Calculated properties

1. amorphous indium gallium zinc oxide with an atomic ratio of In:Ga:Zn = 3:2:1, In atom (bonded to 6 O at 2.06 to 2.21 Å), undefected host, quenched structure no. 7: LAK on r²SCAN geometries (remark: such values missed their lab check, which had only other elements; a learned potential made the glass) ¹¹⁵In quadrupole coupling C_Q (eQV_zz/h) 137 MHz
2. amorphous indium gallium oxide with an atomic In:Ga ratio of 2:1, In atom (bonded to 6 O; 3.86 Å from the defect) at an O vacancy holding one H (charge -1; as H on metal; the missing O was bonded to 1 In and 2 Ga; nearest metals Ga at 1.8 Å, Ga at 2.0 Å, In at 2.4 Å, Ga at 2.8 Å and In at 3.1 Å): HSE06 on r²SCAN geometries (remark: such values missed their lab check, which had only other elements; a learned potential made the glass; it may ionize in a larger cell; metals trap two of the electrons, and in HSE06 such forms are almost never as stable as charge +1) ¹¹⁵In quadrupole coupling C_Q (eQV_zz/h) 180 MHz
3. amorphous indium gallium zinc oxide with an atomic ratio of In:Ga:Zn = 3:1:1, In atom (bonded to 6 O at 2.08 to 2.32 Å) (the highest in coupling of 3 such), undefected host, quenched structure no. 5: r²SCAN with semicore states (remark: such values missed their lab check, which had only other elements; a learned potential made the glass) ¹¹⁵In quadrupole coupling C_Q (eQV_zz/h) 170 MHz
4. amorphous indium gallium zinc oxide with an atomic ratio of In:Ga:Zn = 2:1:3, In atom (bonded to 5 O; 2.29 Å from the defect) at an O vacancy (charge +2; the missing O was bonded to 3 In and 1 Zn; nearest metals In at 2.3 Å, In at 2.3 Å, In at 2.4 Å, Zn at 2.8 Å and Zn at 3.3 Å): HSE06 on r²SCAN geometries (remark: such values missed their lab check, which had only other elements; a learned potential made the glass) ¹¹⁵In quadrupole coupling C_Q (eQV_zz/h) 297 MHz
5. amorphous indium zinc oxide with an atomic In:Zn ratio of 5:1, In atom (bonded to 5 O; to 7 O without the defect; 2.49 Å from the defect) at an O vacancy with one H 3.4 Å away (charge -1; as H on metal; the missing O was bonded to 3 In and 1 Zn; the metals nearest to the vacant site are In at 1.7 Å, In at 2.0 Å, In at 2.4 Å, In at 2.5 Å and Zn at 3.7 Å): HSE06 on r²SCAN geometries (remark: such values missed their lab check, which had only other elements; a learned potential made the glass; the structure isn't a minimum in HSE06; it may ionize in a larger cell; metals trap two of the electrons, and in HSE06 such forms are almost never as stable as charge +1) ¹¹⁵In quadrupole coupling C_Q (eQV_zz/h) -240 MHz
6. amorphous In-Ga-Zn oxide (In:Ga:Zn = 10:1:1), In atom (bonded to 5 O at 2.06 to 2.30 Å), defect-free, quenched sample 6: r²SCAN with semicore states (remark: such values missed their lab check, which had only other elements; a learned potential made the glass) ¹¹⁵In quadrupole coupling C_Q (eQV_zz/h) -203 MHz
7. amorphous In-Zn oxide (In:Zn = 2:1), In atom (bonded to 6 O at 2.03 to 2.61 Å), defect-free, quenched sample 8: LAK on r²SCAN geometries (remark: such values missed their lab check, which had only other elements; a learned potential made the glass) ¹¹⁵In quadrupole coupling C_Q (eQV_zz/h) -281 MHz
8. amorphous In-Ga-Zn oxide (In:Ga:Zn = 4:1:1), In atom (bonded to 6 O; 2.83 Å from the defect) at interstitial H (charge -1; as a hydroxyl; nearest metals Zn at 2.4 Å, In at 2.5 Å, Zn at 2.7 Å, In at 2.8 Å and In at 3.0 Å): LAK on r²SCAN geometries (remark: such values missed their lab check, which had only other elements; a learned potential made the glass; it may ionize in a larger cell; metals trap two of the electrons, and in HSE06 such forms are almost never as stable as charge +1) ¹¹⁵In quadrupole coupling C_Q (eQV_zz/h) 190 MHz
9. amorphous indium gallium oxide with an atomic In:Ga ratio of 1:1, In atom (bonded to 5 O at 2.07 to 2.21 Å), undefected host, quenched structure no. 5: r²SCAN with semicore states (remark: such values missed their lab check, which had only other elements; a learned potential made the glass) ¹¹⁵In quadrupole coupling C_Q (eQV_zz/h) 321 MHz
10. amorphous In-Zn oxide (In:Zn = 1:3), In atom (bonded to 5 O and 1 H; to 6 O without the defect; 2.07 Å from the defect) at an O vacancy holding one H (charge -1; as H on metal; the missing O was bonded to 2 In and 2 Zn; nearest metals Zn at 1.9 Å, In at 1.9 Å, Zn at 2.1 Å, In at 2.4 Å and Zn at 2.7 Å): HSE06 on r²SCAN geometries (remark: such values missed their lab check, which had only other elements; a learned potential made the glass; it may ionize in a larger cell; metals trap two of the electrons, and in HSE06 such forms are almost never as stable as charge +1) ¹¹⁵In quadrupole coupling C_Q (eQV_zz/h) 157 MHz
11. amorphous indium gallium zinc oxide with an atomic ratio of In:Ga:Zn = 2:1:2, In atom (bonded to 5 O at 2.06 to 2.35 Å), undefected host, quenched structure no. 5: r²SCAN with semicore states (remark: such values missed their lab check, which had only other elements; a learned potential made the glass) ¹¹⁵In quadrupole coupling C_Q (eQV_zz/h) -244 MHz
12. amorphous indium gallium zinc oxide with an atomic ratio of In:Ga:Zn = 2:1:1, In atom (bonded to 5 O; 3.04 Å from the defect) at interstitial H (charge +1; as a hydroxyl; nearest metals Zn at 2.6 Å, In at 2.7 Å, In at 3.0 Å, In at 3.0 Å and In at 3.0 Å): r²SCAN (remark: such values missed their lab check, which had only other elements; a learned potential made the glass; includes a lasting rearrangement of the glass) ¹¹⁵In quadrupole coupling C_Q (eQV_zz/h) 184 MHz, asymmetry parameter η of the electric field gradient tensor 0.35
13. amorphous In-Ga oxide (In:Ga = 1:5), In atom (with a share of the trapped electrons; neighbours O at 2.07, 2.18, 2.23 and 2.50 Å; nearest metal Ga at 2.60 Å; 3.67 Å from the defect) at interstitial H (charge -1; as a hydroxyl; nearest metals Ga at 2.6 Å, In at 2.7 Å, Ga at 2.8 Å, Ga at 2.9 Å and Ga at 3.2 Å): LAK on r²SCAN geometries (remark: such values missed their lab check, which had only other elements; a learned potential made the glass; metals trap two of the electrons, and in HSE06 such forms are almost never as stable as charge +1; includes a lasting rearrangement of the glass) ¹¹⁵In quadrupole coupling C_Q (eQV_zz/h) -411 MHz, asymmetry parameter η of the electric field gradient tensor 0.21
14. amorphous indium zinc oxide with an atomic In:Zn ratio of 1:2, In atom (bonded to 5 O at 2.06 to 2.53 Å), undefected host, quenched structure no. 7: LAK on r²SCAN geometries (remark: such values missed their lab check, which had only other elements; a learned potential made the glass; the sign means little, as η is near 1) ¹¹⁵In quadrupole coupling C_Q (eQV_zz/h) -201 MHz
15. amorphous indium zinc oxide with an atomic In:Zn ratio of 1:5, In atom (with a share of the trapped electrons; neighbours O at 2.15, 2.25 and 2.48 Å; nearest metal Zn at 2.71 Å; 2.31 Å from the defect) at an O vacancy holding one H (charge -1; as H on metal; the missing O was bonded to 2 In and 2 Zn; nearest metals Zn at 1.8 Å, Zn at 2.0 Å, In at 2.3 Å, In at 2.7 Å and Zn at 3.4 Å): r²SCAN (remark: such values missed their lab check, which had only other elements; a learned potential made the glass; it may ionize in a larger cell; metals trap two of the electrons, and in HSE06 such forms are almost never as stable as charge +1) ¹¹⁵In quadrupole coupling C_Q (eQV_zz/h) 268 MHz, asymmetry parameter η of the electric field gradient tensor 0.50
16. amorphous In$_{2}$O$_{3}$, In atom (bonded to 6 O; 3.72 Å from the defect) at an O vacancy with one H 2.6 Å away (charge -1; as H on metal; the missing O was bonded to 4 In; the metals nearest to the vacant site are In at 1.8 Å, In at 2.1 Å, In at 2.3 Å, In at 3.0 Å and In at 3.9 Å): HSE06 on r²SCAN geometries (remark: such values missed their lab check, which had only other elements; a learned potential made the glass; it may ionize in a larger cell; metals trap two of the electrons, and in HSE06 such forms are almost never as stable as charge +1) ¹¹⁵In quadrupole coupling C_Q (eQV_zz/h) 213 MHz